Calculated properties

[r²SCAN] Fe2Pd3Ni (space group C2/m), (1 0 0)-oriented surface, 15.8 Å thin film: net magnetic moment = 1.43 μB per atom